First-principles data

- TiFeOsSi (titanium iron osmium silicide) (F-43m, No. 216): r2SCAN net magnetization 0.00 μ_B/atom
- Ni5Zn3GaAs (nickel zinc gallium arsenide) (Cm, No. 8), (3 1 -2) slab: r2SCAN (remark: on the second side of (31−2), nearest to Ni) r2SCAN activation energy for H2 dissociation from the gas phase 0.07 eV
- Sc7TiP8 (scandium titanium phosphide) (Fm-3m, No. 225), (1 0 0) slab: r2SCAN adsorption energy of intact H2 (r²SCAN) -0.14 eV
- CHfNZr (R3m, No. 160): r2SCAN net magnetization 0.00 μ_B/atom
- Be15PtSe16 (beryllium platinum selenide) (C2/m, No. 12), (1 0 -1) slab: r2SCAN (remark: perhaps lowered by a distortion) surface energy per unit area 0.21 J/m^2
- Ca3Fe2Hf2O12Si (I4_1/acd, No. 142): r2SCAN+U ΔH_f -3.15 eV/atom
- chalcopyrite N2SnZn: DD-r2SCANH with spin-orbit coupling calculated energy gap 1.16 eV
- CaFe3O13P3(0 0 1) (P2_1/m, No. 11): r2SCAN+U surface energy per unit area 0.83 J/m^2
- Hg3ZnS4 (mercury zinc sulfide) (P-43m, No. 215), (1 0 0) slab: r2SCAN+rVV10 χ (semilocal DFT) 5.24 eV, ionisation energy I at the semilocal level 5.64 eV
- VS (vanadium sulfide) (Pmmn, No. 59): r2SCAN+rVV10 shear elastic modulus 64 GPa, Young's modulus (Y) 156 GPa
- Ir2Se3Te3(0 1 0) (Pmn2_1, No. 31): r2SCAN+rVV10 surface energy per unit area 0.86 J/m^2
- intermetallic Li2Pd2Be (Immm, No. 71): r2SCAN ΔH_f -0.37 eV/atom
- intermetallic HfNi10ZnGa8(3 1 2) (I4/m, No. 87): r2SCAN (remark: on (312), C next to Hf, H to Hf and Ni) r2SCAN activation energy for CH4 dissociation from the gas phase 0.60 eV, E_a(CH4* dissociation, r2SCAN) 0.93 eV, r2SCAN transition-state energy for CH4 dissociation 0.60 eV, dissociative chemisorption energy of CH4 with fragments on neighbouring sites at the r²SCAN level 0.14 eV
- intermetallic ScPtAl (Pnma, No. 62): r2SCAN shear elastic modulus 36 GPa, Young's modulus (Y) 100 GPa
- Al3CrO6 (R3), (2-1-13) surface: r2SCAN surface energy per unit area 2.11 J/m^2
- intermetallic ThCo3 (Pnma, No. 62): r2SCAN site magnetic moment (max.) 1.81 Bohr magnetons, saturation magnetization 0.67 T, absolute value of the spin polarization at E_F 37 %, E(lowest non-FM order) − E(FM) 49 meV per magnetic atom